Simulation summary

When the gas-phase ligand-exchange reaction MoOF4 + AlH(CH3)2 → MoH(O)F3 + Al(CH3)2F is calculated with transition-state theory with Eckart tunneling on CCSD(T)//ωB97X-D3(BJ) (ωB97X-V for some structures) (remark: not checked against measurements; in ωB97M-V at 300 °C it's limited by collisions, so only an upper bound; overstated, as the saddle lies below the reactants; its basis overbinds saddles with such heavy atoms, so the barrier is probably too low), the base-10 logarithm of the limiting high-pressure rate constant k∞ in cm³ molecule⁻¹ s⁻¹ at 100 °C is -9.5, the base-10 logarithm of the limiting high-pressure rate constant k∞ in cm³ molecule⁻¹ s⁻¹ at 200 °C is -9.4, the base-10 logarithm of the limiting high-pressure rate constant k∞ in cm³ molecule⁻¹ s⁻¹ at 300 °C is -9.4 and the base-10 logarithm of the limiting high-pressure rate constant k∞ in cm³ molecule⁻¹ s⁻¹ at 400 °C is -9.4.